CrNbO4 (I-4m2) (+1% biaxial strain in the (110) plane) was studied in SevenNet-l3i5 (machine-learned potential), where its mean atomic volume equals 12.7 Å^3/atom.
Within MACE-MPA-0+D3(BJ) (machine-learned potential), HgZnO$_2$ (P3m1) is found to have a mean atomic volume of 14.7 Å^3/atom.
NaTiNCl (R3m) was studied in PET-OMat-S (machine-learned potential), where its ΔH$_f$ equals -1.24 eV per atom.
Within PBEsol, AuCd2 (Fm-3m) is found to have a crystallographic density D$_x$ of 10.45 g/cm³, a mean nearest-neighbour (NN) spacing of 2.792 Å, a lattice parameter a of 6.449 Å and an average Cd-site bond length (4 nearest neighbors) of 2.792 Å.
LiTiPO5 (Pnma) was studied in r2SCAN+D3(BJ)-ATM (remark: doubtful: it includes the strain energy of another functional's geometry), where its ΔH$_f$ equals -2.86 eV per atom.
Within MACE-MPA-0 (machine-learned potential), Nb$_2$Si$_3$C$_5$ (R3m) is found to have a lowest Γ-point phonon frequency excluding acoustic modes (imaginary reported as negative) of 43.26 1/cm.
AlSb (F-43m) was studied in PBEsol+D3(BJ), where its G$_{VRH}$ equals 29.45 GPa, its polycrystalline Young's modulus (Hill) equals 75.55 GPa, its elastic constant C$_{11}$ equals 84.63 GPa, its elastic constant C$_{12}$ equals 44.69 GPa and its elastic constant C$_{44}$ equals 38.20 GPa. In the lab, AlSb (F-43m) shows a shear modulus of 32.5 GPa (isotropic average), a Young's modulus of 79.4 GPa (zincblende, isotropic polycrystal average), a C11 of 89.4 GPa (cubic ZnS structure), a C12 of 44.27 GPa (single crystal, 300 K) and a C44 of 41.55 GPa (sphalerite, 300 K, ultrasonic wave propagation).
Within HSE06, Na$_2$CoSnO$_4$ (C2/m) is found to have a magnetic moment of 0.38 μB per atom.